Compound & Space group & Functional & Remark & Energy relative to the Fd-3m order [meV/atom] \\
\hline
orthorhombic ordered Ta0.5Nb0.5 & Pmm2 & HSE06 & doubtful: it includes the strain energy of another functional's geometry & -2.904 \\